Crystal & Symmetry & System & Method & Remark & Result \\
\hline
wurtzite AlN & P63mc & Sc on Al's site next to a vacancy of Al, charge -3, atom: N with 3 Al at 1.78 to 1.80 Å, 2.1 Å from the defect & HSE06 ΔSCF on r²SCAN geometries & such values missed their lab check & N 1s core-electron binding energy shift (ΔCEBE) relative to the pristine lattice -3.01 eV \\
chlorinated monoclinic HfO2(-111), with 2.3 terminal Cl and 6.9 bridging Cl per nm² & - & one impact of a neutral 15 eV Ar atom, incident along the normal, aimed at a point 0.1 Å from the highest atom, which is Cl, on a line that passes 0.07 Å from Cl 2.1 Å above the top and 0.70 Å from Hf 0.2 Å below the top, slab at 0 K, depths below the host's highest atom, negative above it & r²SCAN molecular dynamics & the total energy wasn't well conserved; one trajectory, not a mean & Ek(projectile) at t = 1.3 fs 15.01 eV; Ek(projectile) at t = 8.9 fs 14.91 eV; Ek(projectile) at t = 16.6 fs 13.83 eV; Ek(projectile) at t = 26.1 fs 6.54 eV; Ek(projectile) at t = 29.8 fs 3.06 eV; Ek(projectile) at t = 64.9 fs 0.62 eV \\